Within unimolecular rate theory on PBE0-D3(BJ), gaseous BHBr2 (10 Pa mixed with 100 Pa of N$_2$) (remark: the same calculation in ωB97M-V missed its lab check on main-group rates) is found to have a log10 of the summed rate of all one-step unimolecular decomposition pathways in s⁻¹ at 100 °C of -37.5, a log10 of the summed rate of all one-step unimolecular decomposition pathways in s⁻¹ at 200 °C of -27.1, a log10 of the summed rate of all one-step unimolecular decomposition pathways in s⁻¹ at 300 °C of -20.4 and a log10 of the summed rate of all one-step unimolecular decomposition pathways in s⁻¹ at 400 °C of -15.7.
Within unimolecular rate theory on ωB97M-V//PBE0-D3(BJ), gaseous Al(CH3CH(CH2)CH3)Br2 (10 Pa mixed with 100 Pa of N$_2$) (remark: this method missed its lab check on main-group rates) is found to have a log10 of the summed rate of all one-step unimolecular decomposition pathways in s⁻¹ at 100 °C of -4.4, a log10 of the summed rate of all one-step unimolecular decomposition pathways in s⁻¹ at 200 °C of -0.8, a log10 of the summed rate of all one-step unimolecular decomposition pathways in s⁻¹ at 300 °C of 1.5, a log10 of the summed rate of all one-step unimolecular decomposition pathways in s⁻¹ at 400 °C of 3.2 and a thermal decomposition temperature, defined by k = 0.01 s⁻¹ for total one-step unimolecular decomposition of 160 °C.